DFT results

Q: What does r2SCAN meta-GGA give for an In atom (bonded to 5 O; to 6 O without the defect; 2.43 Å from the defect) at an O vacancy holding two H (charge 0; as two H on metals; the missing O was bonded to 3 In and 1 Ga; nearest metals Ga at 1.9 Å, In at 2.3 Å, In at 2.4 Å, In at 2.8 Å and Zn at 3.3 Å) in low-density non-crystalline InGaZnO4 (mass density 5.53 g/cm³) (remark: not checked against measurements; a learned potential made the glass; includes a lasting rearrangement of the glass; with the core hole its sign may differ)?
A: The initial-state In 1s binding-energy shift (relative to its element's mean in the defect-free film) is 0.08 eV and the initial-state In 1s binding-energy shift (relative to the same atom without the defect) is 0.11 eV.

Q: What does r2SCAN meta-GGA give for an In atom (bonded to 5 O; 2.48 Å from the defect) at an O vacancy (charge +2; the missing O was bonded to 4 In; nearest metals In at 2.4 Å, In at 2.5 Å, In at 2.5 Å, In at 2.7 Å and Zn at 3.5 Å) in amorphous In-Zn-O with In:Zn = 2:1 (remark: not checked against measurements; a learned potential made the glass; without the cell's charged background, about 0.2 eV higher per unit of positive charge; with the core hole its sign may differ)?
A: The initial-state In 1s binding-energy shift (relative to its element's mean in the defect-free film) is 0.13 eV and the initial-state In 1s binding-energy shift (relative to the same atom without the defect) is -0.02 eV.

Q: What does r2SCAN meta-GGA give for an In atom (bonded to 6 O; 2.78 Å from the defect) at interstitial H (charge -1; as a hydroxyl; nearest metals In at 2.4 Å, Ga at 2.6 Å, In at 2.8 Å, Ga at 3.1 Å and Ga at 3.3 Å) in amorphous In-Ga-O with In:Ga = 1:1 (remark: not checked against measurements; a learned potential made the glass; metals trap two of the electrons, and in HSE06 such forms are almost never as stable as charge +1; without the cell's charged background, about 0.2 eV higher per unit of positive charge; with the core hole its sign may differ)?
A: The initial-state In 1s binding-energy shift (relative to its element's mean in the defect-free film) is -0.18 eV and the initial-state In 1s binding-energy shift (relative to the same atom without the defect) is 0.13 eV.

Q: What does r2SCAN meta-GGA give for an In atom (with a share of the trapped electrons; neighbours O at 2.12, 2.19, 2.26, 2.45 and 2.65 Å; nearest metal Ga at 2.79 Å; 1.64 Å from the defect) at an O vacancy (charge 0; the missing O was bonded to 2 In and 1 Ga; nearest metals In at 1.6 Å, Ga at 1.7 Å, In at 2.6 Å, In at 3.3 Å and In at 3.6 Å) in amorphous In-Ga oxide (In:Ga = 2:1) (remark: not checked against measurements; a learned potential made the glass; with the core hole its sign may differ)?
A: The initial-state In 1s binding-energy shift (relative to its element's mean in the defect-free film) is 0.52 eV and the initial-state In 1s binding-energy shift (relative to the same atom without the defect) is 0.39 eV.

Task: estimate the r2SCAN meta-GGA result for an In atom (bonded to 6 O; 3.25 Å from the defect) at an O vacancy holding two H (charge 0; as two H on metals; the missing O was bonded to 3 In; nearest metals In at 1.9 Å, In at 2.3 Å, In at 2.4 Å, Zn at 3.2 Å and Zn at 3.3 Å) in amorphous In-Zn oxide (In:Zn = 1:1) (remark: not checked against measurements; a learned potential made the glass; includes a lasting rearrangement of the glass; with the core hole its sign may differ).
Answer: initial-state In 1s binding-energy shift (relative to its element's mean in the defect-free film) -0.52 eV and initial-state In 1s binding-energy shift (relative to the same atom without the defect) -0.23 eV

Task: estimate the r2SCAN meta-GGA result for an In atom (bonded to 6 O; to 5 O without the defect; 3.93 Å from the defect) at an O vacancy with one H 2.7 Å away (charge -1; as H on metal; the missing O was bonded to 1 In, 1 Ga and 1 Zn; the metals nearest to the vacant site are Zn at 1.8 Å, In at 1.8 Å, In at 2.8 Å, In at 2.9 Å and Ga at 3.1 Å) in amorphous In-Ga-Zn-O (In:Ga:Zn = 4:2:3) (remark: not checked against measurements; a learned potential made the glass; metals trap two of the electrons, and in HSE06 such forms are almost never as stable as charge +1; without the cell's charged background, about 0.2 eV higher per unit of positive charge; with the core hole its sign may differ).
Answer: initial-state In 1s binding-energy shift (relative to its element's mean in the defect-free film) -0.55 eV and initial-state In 1s binding-energy shift (relative to the same atom without the defect) -0.53 eV

Task: estimate the r2SCAN meta-GGA result for an In atom (bonded to 6 O; to 5 O without the defect; 2.80 Å from the defect) at interstitial H (charge -1; as a hydroxyl; nearest metals Ga at 2.5 Å, In at 2.6 Å, In at 2.7 Å, Zn at 2.8 Å and In at 2.8 Å) in amorphous In-Ga-Zn-O (In:Ga:Zn = 3:1:1) (remark: not checked against measurements; a learned potential made the glass; it may ionize in a larger cell; metals trap two of the electrons, and in HSE06 such forms are almost never as stable as charge +1; without the cell's charged background, about 0.2 eV higher per unit of positive charge; with the core hole its sign may differ).
Answer: initial-state In 1s binding-energy shift (relative to its element's mean in the defect-free film) 0.11 eV and initial-state In 1s binding-energy shift (relative to the same atom without the defect) -0.04 eV

Q: What does r2SCAN meta-GGA give for an In atom (bonded to 6 O; 3.77 Å from the defect) at an O vacancy holding one H (charge +1; as H on metal; the missing O was bonded to 4 In; nearest metals In at 2.1 Å, In at 2.2 Å, In at 2.2 Å, In at 2.4 Å and In at 3.8 Å) in amorphous In-Zn oxide (In:Zn = 5:1) (remark: not checked against measurements; a learned potential made the glass; includes a lasting rearrangement of the glass; without the cell's charged background, about 0.2 eV higher per unit of positive charge; with the core hole its sign may differ)?
A: The initial-state In 1s binding-energy shift (relative to its element's mean in the defect-free film) is -0.47 eV and the initial-state In 1s binding-energy shift (relative to the same atom without the defect) is 0.03 eV.

Q: What does r2SCAN meta-GGA give for an In atom (bonded to 6 O; 2.37 Å from the defect) at an O vacancy holding one H (charge +1; as H on metal; the missing O was bonded to 4 In; nearest metals In at 2.3 Å, In at 2.4 Å, In at 2.5 Å, In at 2.5 Å and In at 3.0 Å) in glassy In2O3 (remark: not checked against measurements; a learned potential made the glass; without the cell's charged background, about 0.2 eV higher per unit of positive charge; with the core hole its sign may differ)?
A: The initial-state In 1s binding-energy shift (relative to its element's mean in the defect-free film) is -0.03 eV and the initial-state In 1s binding-energy shift (relative to the same atom without the defect) is 0.08 eV.

Q: What does r2SCAN meta-GGA give for an In atom (bonded to 6 O; 3.93 Å from the defect) at an O vacancy holding one H (charge +1; as H on metal; the missing O was bonded to 1 Ga and 3 Zn; nearest metals Zn at 1.8 Å, Zn at 2.0 Å, Zn at 2.3 Å, Ga at 2.9 Å and Zn at 3.4 Å) in amorphous In-Ga-Zn-O (In:Ga:Zn = 2:1:3) (remark: not checked against measurements; a learned potential made the glass; without the cell's charged background, about 0.2 eV higher per unit of positive charge; with the core hole its sign may differ)?
A: The initial-state In 1s binding-energy shift (relative to its element's mean in the defect-free film) is -0.16 eV and the initial-state In 1s binding-energy shift (relative to the same atom without the defect) is 0.09 eV.

Q: What does r2SCAN meta-GGA give for an In atom (with a share of the trapped electrons; neighbours O at 2.17, 2.19, 2.29 and 2.32 Å; nearest metal Zn at 2.57 Å; 4.3 Å from the defect) at interstitial H (charge -1; as a hydroxyl; nearest metals Zn at 2.3 Å, Ga at 2.3 Å, In at 2.5 Å, Ga at 2.8 Å and Ga at 3.0 Å) in amorphous In-Ga-Zn-O (In:Ga:Zn = 1:4:1) (remark: not checked against measurements; a learned potential made the glass; metals trap two of the electrons, and in HSE06 such forms are almost never as stable as charge +1; without the cell's charged background, about 0.2 eV higher per unit of positive charge; with the core hole its sign may differ)?
A: The initial-state In 1s binding-energy shift (relative to its element's mean in the defect-free film) is -0.12 eV and the initial-state In 1s binding-energy shift (relative to the same atom without the defect) is -0.79 eV.

Task: estimate the r2SCAN meta-GGA result for an In atom (bonded to 5 O; to 4 O without the defect; 2.71 Å from the defect) at an O vacancy holding two H (charge +2; as one H on metal and a hydroxyl; the missing O was bonded to 2 In and 2 Ga; nearest metals Ga at 1.8 Å, In at 2.4 Å, Ga at 2.4 Å, In at 2.4 Å and Ga at 3.4 Å) in amorphous In-Ga-O with In:Ga = 3:1 (remark: not checked against measurements; a learned potential made the glass; without the cell's charged background, about 0.2 eV higher per unit of positive charge; with the core hole its sign may differ).
Answer: initial-state In 1s binding-energy shift (relative to its element's mean in the defect-free film) 0.42 eV and initial-state In 1s binding-energy shift (relative to the same atom without the defect) 0.22 eV

Q: What does r2SCAN meta-GGA give for an In atom (bonded to 5 O; 3.02 Å from the defect) at interstitial H (charge +1; as a hydroxyl; nearest metals Ga at 2.2 Å, Ga at 2.4 Å, Zn at 2.5 Å, In at 3.0 Å and In at 3.0 Å) in amorphous In-Ga-Zn-O (In:Ga:Zn = 3:2:1) (remark: not checked against measurements; a learned potential made the glass; without the cell's charged background, about 0.2 eV higher per unit of positive charge; with the core hole its sign may differ)?
A: The initial-state In 1s binding-energy shift (relative to its element's mean in the defect-free film) is 0.26 eV and the initial-state In 1s binding-energy shift (relative to the same atom without the defect) is 0.12 eV.

Task: estimate the r2SCAN meta-GGA result for an In atom (bonded to 5 O; 1.96 Å from the defect) at an O vacancy (charge +2; the missing O was bonded to 3 In and 1 Zn; nearest metals In at 2.0 Å, Zn at 2.3 Å, In at 2.4 Å, In at 2.7 Å and In at 3.5 Å) in amorphous In-Zn-O with In:Zn = 1:3 (remark: not checked against measurements; a learned potential made the glass; includes a lasting rearrangement of the glass; without the cell's charged background, about 0.2 eV higher per unit of positive charge; with the core hole its sign may differ).
Answer: initial-state In 1s binding-energy shift (relative to its element's mean in the defect-free film) 0.38 eV and initial-state In 1s binding-energy shift (relative to the same atom without the defect) 0.40 eV

Task: estimate the r2SCAN meta-GGA result for an In atom (bonded to 6 O; 3.60 Å from the defect) at interstitial H (charge -1; as H on metal; nearest metals Ga at 1.5 Å, In at 2.3 Å, Ga at 2.3 Å, Ga at 3.5 Å and Ga at 3.5 Å) in amorphous In-Ga oxide (In:Ga = 1:5) (remark: not checked against measurements; a learned potential made the glass; usually not the lowest form at this charge; includes a lasting rearrangement of the glass; without the cell's charged background, about 0.2 eV higher per unit of positive charge; with the core hole its sign may differ).
Answer: initial-state In 1s binding-energy shift (relative to its element's mean in the defect-free film) -0.66 eV and initial-state In 1s binding-energy shift (relative to the same atom without the defect) -0.08 eV

Task: estimate the r2SCAN meta-GGA result for an In atom (bonded to 5 O; 3.57 Å from the defect) at an O vacancy (charge +2; the missing O was bonded to 1 In and 3 Zn; nearest metals Zn at 2.0 Å, Zn at 2.2 Å, Zn at 2.5 Å, In at 2.6 Å and In at 3.3 Å) in amorphous In-Zn oxide (In:Zn = 1:5) (remark: not checked against measurements; a learned potential made the glass; without the cell's charged background, about 0.2 eV higher per unit of positive charge; with the core hole its sign may differ).
Answer: initial-state In 1s binding-energy shift (relative to its element's mean in the defect-free film) 0.01 eV and initial-state In 1s binding-energy shift (relative to the same atom without the defect) 0.03 eV